First-principles data

r²SCAN run on In2AlGaS3Se, two-dimensional crystal (remark: doubtful) finished: valence band maximum below the vacuum level = 6.46 eV
LDA run on SrLaAgSe3 (P21/m), (100) surface, 7.6 Å film finished: valence band maximum below the vacuum level = 4.99 eV
r²SCAN run on FeBi2F8 (C2/m), (001) surface, film thickness 8.8 Å finished: valence band maximum below the vacuum level = 2.94 eV
HSEsol run on Fr2MoOCl5 (I4mm), (100) surface, film thickness 10.9 Å finished: valence band maximum below the vacuum level = 6.63 eV
HSE run on SnGeO4 (Pmmm), (100) surface, 7.6 Å film finished: valence band maximum below the vacuum level = 7.63 eV
r²SCAN run on Cd3Zn2SeTe4 (Imm2), (010) surface, film thickness 8.8 Å finished: valence band maximum below the vacuum level = 5.47 eV
GGA-PBEsol run on Sr4BiBr5 (C2/m), (100) surface, 9.2 Å film finished: valence band maximum below the vacuum level = 3.43 eV
rev-vdW-DF2 run on Li2PdI6 (P-31m), two-dimensional crystal, thickness 1 layer finished: valence band maximum below the vacuum level = 6.28 eV
HSE run on InGaAsSb (P2221), (110) surface, film thickness 13.0 Å finished: valence band maximum below the vacuum level = 5.01 eV
GGA-PBEsol run on CsVCl6 (F-43m), (110) surface, film thickness 17.7 Å finished: valence band maximum below the vacuum level = 7.08 eV
GGA-PBEsol run on HfSn2S3Se3, two-dimensional crystal finished: valence band maximum below the vacuum level = 5.93 eV
HSE run on BaAlSnH (P3m1), (11-20) surface, film thickness 9.1 Å finished: valence band maximum below the vacuum level = 4.04 eV